GeTiO3 (P4mm)
functional: DFT (PBE)
largest normal-mode wavenumber at the simulation cell's Brillouin-zone center: 868.9 1/cm

Zn2PBr (P2)
functional: SevenNet-l3i5 (machine-learned potential)
largest normal-mode wavenumber at the simulation cell's Brillouin-zone center: 357.5 1/cm

ordered Cs0.5Rb0.5F (P4/mmm)
functional: DFT (PBEsol)
largest normal-mode wavenumber at the simulation cell's Brillouin-zone center: 170.0 1/cm
RbF–CsF mixing energy (Fm-3m endmembers as reference): 13.87 meV/atom

Ag4IBr3 (Pm-3m)
functional: GFN1-xTB (tight binding)
largest normal-mode wavenumber at the simulation cell's Brillouin-zone center: 130.6 1/cm
AgBr–AgI mixing energy (Fm-3m endmembers as reference): -7.234 meV/atom

Sc3Al2InN6 (Cm)
functional: PET-MAD-S 1.6 (machine-learned potential)
largest normal-mode wavenumber at the simulation cell's Brillouin-zone center: 699.5 1/cm
Sc5InN6–Al5InN6 mixing energy (C2/m endmembers as reference): 53.03 meV/atom

TiSnSiO6 (P1)
functional: DFT (PBEsol)
largest normal-mode wavenumber at the simulation cell's Brillouin-zone center: 973.5 1/cm

Ta2NbVO10 (Pm)
functional: PET-OMAD-S (machine-learned potential)
largest normal-mode wavenumber at the simulation cell's Brillouin-zone center: 1006 1/cm
TaNbO5–TaVO5 mixing energy (P2/m endmembers as reference): 0.948 meV/atom

2H-AlP
functional: DFT (PBE)
largest normal-mode wavenumber at the simulation cell's Brillouin-zone center: 425.6 1/cm

ZrSn2SiO8 (Cm)
functional: SevenNet-l3i5 (machine-learned potential)
largest normal-mode wavenumber at the simulation cell's Brillouin-zone center: 1009 1/cm

Ga4SbP3 (P-43m)
functional: PBEsol+D3(BJ)-ATM
largest normal-mode wavenumber at the simulation cell's Brillouin-zone center: 346.8 1/cm

ordered GaSb0.25As0.75 (P-43m)
functional: PET-OMat-S (machine-learned potential)
largest normal-mode wavenumber at the simulation cell's Brillouin-zone center: 239.6 1/cm
GaAs–GaSb mixing energy (F-43m endmembers as reference): 22.62 meV/atom

ZrSe2, sheet
functional: DFT (PBEsol)
largest normal-mode wavenumber at the simulation cell's Brillouin-zone center: 256.8 1/cm